Computed values

Fe3Cu5 (space group Pmm2) by MACE-MPA-0 (machine-learned potential) → compression modulus 135 GPa
PbCd$_{5}$Se$_{5}$Te (space group Cm, no. 8) by PET-MAD-S 1.6 (machine-learned potential) → compression modulus 33 GPa
Mg$_{3}$N$_{2}$O$_{8}$ (space group P2$_{1}$/c, no. 14) by SevenNet-0 (machine-learned potential) → compression modulus 74 GPa
Ba$_{2}$SbI (space group P4/mmm, no. 123) by PET-MAD-S 1.6 (machine-learned potential) → compression modulus 28 GPa
In$_{3}$Cu$_{5}$O$_{4}$ (space group C2/m, no. 12) by SevenNet-0 (machine-learned potential) → compression modulus 62 GPa
IrNi$_{7}$Si$_{8}$ (space group Cm, no. 8) by PET-OMat-S (machine-learned potential) → compression modulus 170 GPa
HfTi$_{2}$VSi$_{8}$ (space group Pm, no. 6) by PET-OMAD-S (machine-learned potential) → compression modulus 137 GPa
Ba$_{2}$SrZr$_{3}$O$_{9}$ (space group Pmm2, no. 25) by rigid-ion Morse (force field) (remark: doubtful) → compression modulus 181 GPa
InNaO (space group P4/mmm, no. 123) by RPBE → compression modulus 39 GPa
B1 InN, at the lattice parameters of HfN by GGA-PBE → compression modulus 265 GPa; vs measured: unstrained InN (rocksalt, Fm-3m): bulk modulus = 170 GPa
Sr$_{2}$CaHf$_{3}$O$_{9}$ (space group P4/mmm, no. 123) by SevenNet-l3i5 (machine-learned potential) → compression modulus 166 GPa
2H-WTe$_{2}$ (space group P6$_{3}$/mmc, no. 194) by rev-vdW-DF2 → compression modulus 40 GPa
B2 PdCu (space group Pm-3m, no. 221) by r²SCAN → compression modulus 173 GPa
Au (space group Fm-3m) by GGA-PBE → compression modulus 141 GPa; vs measured: bulk modulus = 167 GPa (fcc, commercial purity)
BaSrIrO$_{4}$ (space group I4mm, no. 107) by MACE-MPA-0 (machine-learned potential) → compression modulus 113 GPa
LaLi2Al3 (space group P6/mmm) by MACE-MPA-0 (machine-learned potential) → compression modulus 54 GPa